{"formula": "reaction AlH(EtCp)* → AlH* + (EtCp)* on Al/Co-terminated CoAl(110)", "xc": "rev-vdW-DF2", "remark": "this method missed its lab check; no saddle, and the path may rise further", "energy barrier of the proposed pathway from the adsorbed reactant [eV]": 0.76}
{"formula": "Zr4Al3", "sg": "No. 191", "case": "missing zirconium atom (v_Zr)", "xc": "RPBE", "remark": "the same calculation in r2SCAN missed its lab check on diffusion in compounds; a lower path may exist", "migration barrier perpendicular to the c axis [eV]": 2.74, "activation enthalpy of diffusion perpendicular to c, ΔHf + ΔHm, at stoichiometry and 300 °C [eV]": 4.77, "basal-plane migration barrier relative to the lowest metastable state on the path [eV]": 1.30}
{"formula": "Mo2C", "sg": "No. 60", "case": "aluminum diffusion via vacancies, on Mo's site, paired with a vacancy of Mo, axes a < c < b, rich limits set by the pure elements or spontaneous vacancies, ignoring other compounds", "xc": "RPBE on r2SCAN geometries", "remark": "the same calculation in r2SCAN missed its lab check; diffusion in real samples may be far faster", "diffusion activation energy at the equilibrium vacancy concentration under Mo-rich conditions [eV]": 4.94, "diffusion activation energy at the equilibrium vacancy concentration under C-rich conditions [eV]": 4.67}
{"formula": "the gas-phase reaction SiCl(CH3)3 + SiH3OSiOSiH3 → Si(CH3)3(SiCl(OSiH3)2)", "case": "second reactant: a molecular model of a twofold Si, which is a silylene; surface modeled: silica", "xc": "ωB97X-D3(BJ)", "entropy of activation at 298 K and 1 bar (singlet pathway, from separated reactants) [J/(mol K)]": -180.8, "ZPE(TS) − ΣZPE(isolated reactants) for the singlet path [kJ/mol]": 3.6}
{"formula": "conversion of H3PO4 and Te(GeH3)(GeH2OH) to P(O)(OH)2(OGeH2OH) and TeH(GeH3) in an aqueous medium", "case": "undissociated molecules at 1 mol/L in pure water, no explicit solvent", "xc": "ωB97M-V/C-PCM//B3LYP-D4", "remark": "checked against only a few measurements", "ΔrG(25 °C) [kJ/mol]": 14.0}
{"formula": "fluorinated wurtzite ZnO(10-10), with 11.9 F per nm²", "case": "ligand transfer F* + Zn(C2H5)2 → C2H5* + ZnF(C2H5), which hands C2H5 to a top Zn atom (originally bonded to 4 F and 1 O), 1.34 nm² cell", "xc": "r2SCAN+rVV10", "remark": "its electronic state is in doubt; other bonds change too; the saddle may be that of another motion; the surface is metastable, as it has a lower form", "ΔE_ZPE for the barrier measured from the adsorbed state [eV]": 0.01}
{"formula": "hydroxylated α-cristobalite SiO2(101) (single silanols, 4.9 OH/nm²)", "case": "C atom (in C4H10Ga; bonded to 2 H, C and Ga; one of 2 alike) of the adsorbed product of the step O-H* + GaEt3 → O-GaEt2* + C2H6, coverage 0.61 per nm²", "xc": "HSE06 ΔSCF on r2SCAN+rVV10 geometries", "remark": "not checked against measurements; the product may have lower forms", "core-level C 1s binding-energy shift (relative to C bonded to 2 H, C and Ga in gaseous GaEt3) [eV]": -0.36}
{"formula": "amorphous In-Ga-Zn-O (In:Ga:Zn = 2:2:1)", "case": "In atom (bonded to 6 O; 2.64 Å from the defect) at interstitial H (charge -1; as H on metal; nearest metals Ga at 1.5 Å, Ga at 2.5 Å, In at 2.6 Å, In at 3.0 Å and In at 3.1 Å)", "xc": "r2SCAN", "remark": "not checked against measurements; a learned potential made the glass; usually not the lowest form at this charge; includes a lasting rearrangement of the glass; without the cell's charged background, about 0.2 eV higher per unit of positive charge; with the core hole its sign may differ", "In 1s binding energy shift without final-state effects, relative to the In average in the defect-free film [eV]": -0.04, "initial-state ΔBE(In 1s) vs. the same atom without the defect [eV]": -0.11}
{"formula": "diamond-cubic Ge", "case": "interstitial carbon atom (C_i), net spin 0 μB at charge 0 and 1 μB at charge -1", "xc": "HISS", "remark": "the spin is unsure; this method missed its lab check", "ε(0/−1) − Ev [eV]": 0.75, "Ec − ε(0/−1) [eV]": 0.31}
{"formula": "CHCC(C)CHCHC* → CCHCHC(C)CC* + H* on Ir(211)", "xc": "rev-vdW-DF2", "C-H bond length in the transition state (breaking bond) [Å]": 1.44, "magnitude of the TS imaginary frequency with the slab atoms held fixed [1/cm]": 839, "net atomic Bader charges summed over the adsorbate in the transition state [e]": -0.92, "zero-point energy correction to the forward activation energy [eV]": -0.15}
{"formula": "2H-MoS2 (P63/mmc) doped on the Mo site to Re/(Re + Mo) = 12.5% (2.3×10²¹ cm⁻³)", "case": "bulk layered crystal, periodic array of neutral dopants, at the undoped r2SCAN+rVV10 lattice, no spin-orbit coupling", "xc": "HSE06 on r2SCAN+rVV10 geometries", "remark": "this method missed its lab check", "calculated shift in bandgap energy from the undoped to the doped crystal (host-like band edges) [eV]": -0.071}
{"formula": "Cu self-adatom at a close-packed step on Cu(100), Ag impurities filling alternate edge positions", "xc": "r2SCAN+rVV10", "remark": "the adatom is metastable, as it's lower once it enters or rearranges the surface; the added element's arrangement is assumed", "distance to the nearest Cu atom at the step's foot [Å]": 2.38, "net Bader charge at the bottom of the step [e]": -0.01, "Hirshfeld spin moment, absolute value, at the step's foot [μ_B]": 0.00}
{"formula": "gaseous Nb(O)H3", "case": "name: trihydridooxoniobium", "xc": "ωB97M-V//ωB97X-D3(BJ)", "remark": "not checked against measurements", "vertical ionization energy [eV]": 11.73, "adiabatic ionization energy (rearranged cation) [eV]": 8.32, "vertical electron affinity [eV]": 1.16, "adiabatic EA [eV]": 1.62, "VDE of the anion [eV]": 1.93}
{"formula": "half-Heusler MgAuSn", "case": "(001) top surface, current along [110], single crystal with fully diffuse surfaces", "xc": "r2SCAN + a Boltzmann size-effect model", "remark": "not checked against measurements; its bulk resistivity comes from a calculation that missed its lab check", "line resistivity at 295 K (5 nm CD, aspect ratio 1) [μΩ cm]": 32.7, "line resistivity at 295 K (10 nm CD, aspect ratio 1) [μΩ cm]": 19.7, "line resistivity at 295 K (20 nm CD, aspect ratio 1) [μΩ cm]": 13.2}
{"formula": "non-crystalline Si3N4 with 4.3 surface NH2 and 4.3 surface NH per square nanometer", "case": "reaction [C2H3O2]* + Mo(NtBu)2(NMe2)2 → NMe2* + [C2H3O2]Mo(NtBu)2(NMe2) (Mo(NtBu)2(NMe2)2 = bis(tert-butylimido)bis(dimethylamido)molybdenum) at a full inhibitor layer of acetic acid (bound by AcOH + NH2* → C2H3O2* + NH3; 4.3 per nm²), less one molecule per cell,, 1.16 nm² cell, gas at 10 Pa", "xc": "transition-state theory on HSE06-D3(BJ)//r2SCAN+rVV10", "remark": "not checked against measurements; an unconfirmed saddle; its edge-sharing tetrahedra may be unusually reactive; one patch of a glass that a learned potential made; the slab has a lower form; with estimated vibrations", "log10 of the net rate per site in s⁻¹ at 150 °C, ignoring competing reactions": -25.1, "log10 of the net rate per site in s⁻¹ at 250 °C, ignoring competing reactions": -21.5, "log10 of the net rate per site in s⁻¹ at 350 °C, ignoring competing reactions": -19.1}
{"formula": "gas-phase proton-transfer reaction SiH2Cl2 + HCOOH → SiHCl2OCHO + H2", "xc": "PW6B95-D3(BJ)//ωB97X-D3(BJ)", "remark": "the same calculation in ωB97M-V missed its lab check on activation energies", "enthalpy barrier at 298 K with respect to the free reactants on the singlet potential energy surface [kJ/mol]": 86.3}